First-principles data

At the r²SCAN+rVV10 level, a near-interface As dangling bond back-bonded to one Al, one Ga and one In in Al₂O₃/As-terminated In₀.₅Ga₀.₅As(001) (1.0 Å into the In0.5Ga0.5As from interface 2, the lower As-terminated (001) face of In0.5Ga0.5As against Al2O3, total charge 0, reaction: As-H + HCl → As-Cl + H2) (remark: one path at one site in one model; an end point may not be fully relaxed; the path dips below its end; not checked against measurements) shows an energy of the final state relative to the neutral passivated site alone and HCl in the gas of 0.36 eV.
At the HISS level, Ge dangling bond back-bonded to two Ge and one O near the GeO₂/Ge(001) interface (0.9 Å into the Ge from interface 1, total charge 0, reaction: among the atoms of Ge-H + HCl, a step that breaks Ge-H and O-H and forms Ge-Cl and H-H) (remark: one path at one site in one model; the products have a lower arrangement; not checked against measurements) shows an energy of the final state relative to the neutral passivated site alone and HCl in the gas of 1.81 eV.